Simulation summary

When a HfSe2-supported HfSSe layer (S-Hf-Se bottom to top) in AbC AbC registry (registry given bottom first, anions in caps, strained to a shared lattice constant a) is calculated with LDA (remark: not checked against measurements; rough, as the gap is nearly or fully closed), the VB edge position relative to E_vac on the upper side is -5.516 eV and the conduction band edge E_c relative to the vacuum level on the upper side is -5.376 eV. When an O atom (bonded to 2 Ga and 1 Zn; 3.31 Å from the defect) at an O vacancy with one H 2.5 Å away (charge -1; as H on metal; the missing O was bonded to 1 Ga and 3 Zn; the metals nearest to the vacant site are Ga at 1.6 Å, Zn at 1.6 Å, Zn at 1.7 Å, Zn at 2.5 Å and Ga at 3.2 Å) in amorphous Ga-Zn oxide (Ga:Zn = 1:5) is calculated with HSE06 on r2SCAN geometries (remark: such values missed their lab check; a learned potential made the glass; metals trap two of the electrons, and in HSE06 such forms are almost never as stable as charge +1), the nuclear quadrupole coupling constant C_Q of ¹⁷O is 5.33 MHz. We ran r2SCAN on HSE06 geometries on a Si dopant on a Zr site next to a Cl dopant on an O site in monoclinic ZrO2 (P21/c, No. 14) (charge 0, spin 1/2, on the O site with 3 Zr at a mean 2.09 Å, about C1 symmetry, nucleus: Zr with 6 O at 2.11 to 2.30 Å and 1 Cl at 2.54 Å, with the most spin) (remark: not checked against measurements; this charge is never the stable one) and found that its quadrupolar coupling constant of ⁹¹Zr is -23.3 MHz. We ran HSE06 on an O-site vacancy next to a Hf dopant on an Al site in α-Al2O3 (charge -1, spin 1, about C1 symmetry, nucleus: O with 4 Al at 1.86 to 1.96 Å, 3.44 Å from the atom with the most spin) (remark: the ground state is unsure) and found that its isotropic ¹⁷O HFCC is -16.4 MHz, its electron–nuclear dipolar coupling constant T for ¹⁷O (A∥ = A_iso + 2T) is -1.69 MHz, its C_Q(¹⁷O) is 2.08 MHz, its EFG asymmetry parameter η is 0.68, its atomic spin population (Voronoi partitioning) is 0.037 electrons and its N_s↑ − N_s↓ in the atom's PAW sphere is 0.003 electrons. We ran r2SCAN on HSE06 geometries on a W dopant on a Hf site next to a Lu dopant on a Hf site in monoclinic HfO2 (P21/c, No. 14) (charge -1, spin 1, about C1 symmetry, nucleus: O with 2 Hf at 2.04 to 2.10 Å and 1 W at 2.07 Å, 2.07 Å from the atom with the most spin) (remark: in a test radical the isotropic part was over 25% off the all-electron value) and found that its isotropic ¹⁷O HFCC is -2.22 MHz and its electron–nuclear dipolar coupling constant T for ¹⁷O (A∥ = A_iso + 2T) is -2.71 MHz. We ran LAK on r2SCAN geometries on an O atom (bonded to 1 In and 3 Zn at 1.93 to 2.26 Å) in amorphous indium zinc oxide with an atomic In:Zn ratio of 1:5 (defect-free, melt-quenched sample 4) (remark: such values missed their lab check; a learned potential made the glass) and found that its nuclear quadrupole coupling constant C_Q of ¹⁷O is -1.19 MHz. We ran PW6B95-D3(BJ)//ωB97X-D3(BJ) on the gas-phase proton-transfer reaction Ti(OH)Cl3 + H2O → Ti(OH)2Cl2 + HCl (remark: the same calculation in ωB97M-V missed its lab check on activation energies) and found that its enthalpy of the singlet transition state relative to the separated reactants at 298 K is 36.8 kJ mol⁻¹. We ran PW6B95-D3(BJ)//ωB97X-D3(BJ) on the reactant complex of the gas-phase protolysis Ir(hfac)(CO)2 + HCOOH → Ir(HCOO)(CO)2 + Hhfac (singlet; Hhfac: hexafluoroacetylacetone (enol), hfac: hexafluoroacetylacetonate) (remark: not checked against measurements) and found that its ΔH_298 with respect to the isolated reactants is 6.9 kJ mol⁻¹.